Simulation summary

We ran BEEF-vdW on monoclinic Pb2 S1 Se1 Te2 Zn2 [Pm, #6] and found that its average volume per atom is 31 Å³/atom.

We ran MACE-MPA-0 (machine-learned potential) on tetragonal Ag1 Ge2 Zr1 [P4/nmm, #129] and found that its average volume per atom is 18 Å³/atom.

When orthorhombic Ba1 Ca1 Ge6 Ir2 [Amm2, #38] (at 3 GPa) is calculated with HSEsol+SOC, the average volume per atom is 19 Å³/atom.

When rhombohedral Mg1 Sr1 Zn2 [R3m, #160] is calculated with optB88-vdW, the electronic DOS in a window of about ±0.2 eV centered on the Fermi energy is 0.563 states/eV per atom and the ⟨v_F⟩ is 5.949 10⁵ m/s.

We ran PBEsol on rhombohedral Bi1 Br6 K1 Na2 [R3, #146] (+1.6% biaxial strain in the (0001) plane) and found that its ΔE vs. the undeformed cell is 1.160 meV atom⁻¹ and its average in-plane stress (σ_xx + σ_yy)/2 (tensile > 0) is 0.347 GPa.

We ran optPBE-vdW on tetragonal Si1 Sn1 Ti2 [I-4m2, #119] (on the lattice of Ti2AlSn) and found that its electronic DOS in a window of about ±0.2 eV centered on the Fermi energy is 0.906 states/eV per atom and its ⟨v_F⟩ is 2.786 10⁵ m/s.

When tetragonal Au1 Fe2 Zn1 [P4/mmm, #123] is calculated with HSE06, the B_0 is 126 GPa.

We ran HSE06 on tetragonal Ir2 La1 Zr2 [I4/mmm, #139] (at 1 GPa) and found that its computed energy gap is 0.0 eV.